DFT results

DFT (r2SCAN) gives antimony on the silicon site (SbSi) in Na4MgSi2Se6 (C2, monoclinic) (substituted fraction x = 1/4) (remark: doubtful) a substitution energy E_sub of 2.19 eV.

MACE-MPA-0 (machine-learned potential) gives arsenic on the nitrogen site (AsN) in Ga3AlN3P (R3m, rhombohedral) (substituted fraction x = 1/12) a substitution energy E_sub of 1.07 eV.

MACE-MPA-0 (machine-learned potential) predicts that Al substituting for Ni in Ti4NiC2 (Cmcm) (1 in 6) has a substitution energy E_sub of 0.25 eV.

DFT (PBEsol) predicts that vanadium on the tantalum site in M'-type lutetium orthotantalate (substituted fraction x = 1/4) has a substitution energy E_sub of 2.06 eV.